{"compound": "Ca₃Ni₄Sn₄", "space_group": "I4̄3m", "method": "r²SCAN", "shear modulus [GPa]": 29, "Young's modulus [GPa]": 77}
{"compound": "Li4Ge3SiO10", "space_group": "P1", "method": "r²SCAN", "shear modulus [GPa]": 35, "Young's modulus [GPa]": 87}
{"compound": "Ti5MoN6", "space_group": "C2/m", "method": "r²SCAN", "shear modulus [GPa]": 180, "Young's modulus [GPa]": 451}
{"compound": "V3Al2O", "space_group": "P4132", "method": "r²SCAN", "shear modulus [GPa]": 109, "Young's modulus [GPa]": 260}
{"compound": "Hf6O2N", "space_group": "P-31m", "method": "r²SCAN", "shear modulus [GPa]": 103, "Young's modulus [GPa]": 261}
{"compound": "Be₃Se₄Zn", "space_group": "R3m", "method": "r²SCAN", "shear modulus [GPa]": 47, "Young's modulus [GPa]": 116}
{"compound": "Heusler AlCu₂Ti", "method": "r²SCAN", "shear modulus [GPa]": 67, "Young's modulus [GPa]": 175}
{"compound": "NNbZr", "space_group": "P4/nmm", "method": "r²SCAN", "shear modulus [GPa]": 105, "Young's modulus [GPa]": 271}
{"compound": "MgIn2S4", "space_group": "Imma", "method": "r2SCAN+rVV10", "shear modulus [GPa]": 29, "Young's modulus [GPa]": 77}
{"compound": "SnSiTe3", "space_group": "P-31m", "method": "r2SCAN+rVV10", "shear modulus [GPa]": 12, "Young's modulus [GPa]": 32}
{"compound": "MnSb4O12", "space_group": "P2", "method": "r2SCAN+U", "shear modulus [GPa]": 53, "Young's modulus [GPa]": 135}
{"compound": "CaCoN₂Sr", "space_group": "C2/m", "method": "r²SCAN", "shear modulus [GPa]": 32, "Young's modulus [GPa]": 85}